DFT (r2SCAN) run on K3Au5In (space group Imma) finished: mean interband ε2 from 800 to 2500 nm = 22
DFT (r2SCAN) run on Pd2IrS2 (space group Ibam, #72) finished: mean interband ε2 from 800 to 2500 nm = 24
DFT (r2SCAN) run on LaYbSn (space group I4/mmm, #139) finished: mean interband ε2 from 800 to 2500 nm = 22
DFT (r2SCAN) run on Sc2FeCuC (space group P4/mmm, #123) finished: mean interband ε2 from 800 to 2500 nm = 25